First-principles data

DFT (r2SCAN) run on PtFr2F6 [P-3m1, #164] finished: energy above the convex hull = 0.0 meV atom⁻¹, calculated density = 7.01 g/cm³, formation energy with SOC = -2.379 eV per atom